DFT results

- As4Te3SeCl4 [No. 1]: PET-OMat-S+D3(BJ) (machine-learned potential) (remark: doubtful: the cell and its end members may not have kept one structure) formation energy referenced to the C2/m phases of AsSeCl and AsTeCl 3.867 meV/atom